| formula | case | theory | remark | short lattice constant of the pseudocubic cell [angstrom] | intermediate pseudo-cubic cell parameter [angstrom] | length of the longest pseudocubic cell edge [angstrom] |
|---|---|---|---|---|---|---|
| polar orthorhombic (Pca21) ZrO₂ with Ga on 12.5% of the cation sites and compensating vacancies on 3.12% of the O sites | clamped to the polar phase's (001) plane at +2% biaxial strain, in its own lowest orientation, one quasi-random Zr28Ga4O62 cell | r2SCAN+rVV10 | not checked against measurements; the best-oriented polar phase is strongly distorted | 4.987 | 5.144 | 5.367 |